DFT results

LDA run on Ga1 In1 Se3 (space group No. 12), point defect Hg_Ga, 1 of 6 replaced (remark: doubtful) finished: net spin magnetic moment per cell = 0.000 μB, maximum site-projected spin moment = 0.000 μB
HSE06 run on Pb3Zn2S5 (space group Cm), Sb substituting for S (site 3 of 5), 1 in 15 (remark: doubtful) finished: net spin magnetic moment per cell = 1 μB
rMS-RPBEl run on ScInO3 (space group R3), neutral In vacancy (site 2 of 2), 40-atom cell finished: net spin magnetic moment per cell = 3.001 μB, maximum site-projected spin moment = 0.650 μB
vdW-DF run on Al1 In6 P7 (space group No. 160), point defect Pb_In (site 2 of 6), 1 of 18 replaced (remark: doubtful) finished: net spin magnetic moment per cell = 0.198 μB, maximum site-projected spin moment = 0.037 μB
r2SCAN+D3(BJ) run on ordered Mg0.125Zn0.875O (space group No. 121), point defect P_O (next to 4 Zn), 1 of 16 replaced (remark: doubtful) finished: net spin magnetic moment per cell = 0.333 μB, maximum site-projected spin moment = 0.108 μB
HSE06 run on MgFeCo3O8 (space group R-3m), neutral O vacancy (4-fold site), 26-atom cell finished: net spin magnetic moment per cell = 10.22 μB, maximum site-projected spin moment = 3.925 μB
r2SCAN+D3(BJ) run on Ba2MgSeO6 (space group Fm-3m), neutral H interstitial, 40-atom cell finished: net spin magnetic moment per cell = 0.997 μB, maximum site-projected spin moment = 0.163 μB
r²SCAN run on F3 Li2 Rb1 (space group No. 139), point defect v_Li^{×}, calculated in a cell of 30 atoms finished: net spin magnetic moment per cell = 1 μB, maximum site-projected spin moment = 0.123 μB
LDA run on Be1 S2 Zn1 (space group No. 33), point defect Sb_Zn, 1 of 8 replaced finished: net spin magnetic moment per cell = 0.999 μB, maximum site-projected spin moment = 0.270 μB
TASK run on Br2 Fe1 H4 O2 (space group No. 12), point defect Cr_Fe, 1 of 5 replaced finished: net spin magnetic moment per cell = 20 μB, maximum site-projected spin moment = 3.873 μB
optB88-vdW run on wolframite-type MgMoO4 (space group No. 13), point defect In_Mo, 1 of 4 replaced finished: net spin magnetic moment per cell = 3 μB, maximum site-projected spin moment = 0.722 μB
r²SCAN run on ordered GaP0.25As0.75 (space group No. 156), point defect v_As^{×} (site 2 of 6), calculated in a cell of 48 atoms (remark: doubtful) finished: net spin magnetic moment per cell = 0.996 μB, maximum site-projected spin moment = 0.110 μB
LDA run on Al1 Ga2 N3 (space group No. 6), point defect v_N^{×} (site 4 of 6), calculated in a cell of 48 atoms (remark: doubtful) finished: net spin magnetic moment per cell = 0.458 μB, maximum site-projected spin moment = 0.146 μB
r2SCAN+D3(BJ) run on S1 Se1 (space group No. 19), point defect As_S (site 2 of 2), 1 of 16 replaced finished: net spin magnetic moment per cell = 1 μB, maximum site-projected spin moment = 0.268 μB
PBEsol run on rock-salt YN (space group No. 225), point defect Ru_Y, dopant: Ru, 6.25% finished: net spin magnetic moment per cell = 1 μB, maximum site-projected spin moment = 0.502 μB
r2SCAN+rVV10 run on Ni1 O6 Ta2 (space group No. 136), point defect In_Ta, 1 of 8 replaced finished: net spin magnetic moment per cell = 6 μB, maximum site-projected spin moment = 1.663 μB
r²SCAN run on Ba1 I4 O12 Pd1 (space group No. 1), point defect Sn_I (site 3 of 4), dopant: Sn, 12.5% finished: net spin magnetic moment per cell = 1 μB, maximum site-projected spin moment = 0.387 μB
HSE06 run on K2 Nb1 O6 Ta1 (space group No. 107), point defect Hf_Nb, 1 of 4 replaced (remark: doubtful) finished: net spin magnetic moment per cell = 0.000 μB, maximum site-projected spin moment = 0.028 μB
PBEsol run on Br1 I1 K1 Rb1 (space group No. 123), point defect v_Rb^{×}, calculated in a cell of 32 atoms (remark: doubtful: the moment doesn't fit the electron count, so bands are partly filled on this k-mesh) finished: net spin magnetic moment per cell = 0.725 μB, maximum site-projected spin moment = 0.086 μB
PBEsol+D3 run on ZnC4H4O4 (space group No. 5), point defect N_C (3-fold site), 1 of 16 replaced finished: net spin magnetic moment per cell = 1 μB, maximum site-projected spin moment = 0.229 μB
AM05 run on Cl6 Li1 Lu1 Rb2 (space group No. 225), point defect v_Lu^{×}, calculated in a cell of 40 atoms finished: net spin magnetic moment per cell = 0.999 μB, maximum site-projected spin moment = 0.181 μB
PBEsol run on In2Al4As3Sb3 (space group P3m1), neutral In vacancy (next to 4 As), 48-atom cell (remark: doubtful: the moment doesn't fit the electron count, so bands are partly filled on this k-mesh) finished: net spin magnetic moment per cell = 1.222 μB, maximum site-projected spin moment = 0.285 μB
r2SCAN+D3(BJ) run on SnS2 (space group R-3m), Rh substituting for Sn (site 2 of 2), 1 in 12 finished: net spin magnetic moment per cell = 1 μB, maximum site-projected spin moment = 0.175 μB
r²SCAN run on Ca1 O5 V2 (space group No. 11), point defect Se_O (next to 3 V), 1 of 20 replaced finished: net spin magnetic moment per cell = 0.000 μB, maximum site-projected spin moment = 0.774 μB